Cd₂Ni₃Mn₃C₂ in P4mm by PBE → E_form 0.03 eV/atom
Au₄BaP₂ in R-3m by MACE-MPA-0 (machine-learned potential) → elastic stiffness coefficient c44 9.92 GPa
PdCo₃B₂ in Fmm2, -1.5% uniaxial strain along [001] by PBEsol → net magnetic moment μ 0.46 μB per atom
ZrPbSr₂O₆ in P4/mmm, at 3 GPa by revPBE → computed bandgap energy 0.95 eV